Computed values

orthorhombic Os2IrTe6 in Pnma, no. 62, element: Te / r2SCAN, harmonic / r2SCAN rms vibrational amplitude of Te per Cartesian direction at 298 K 0.063 Å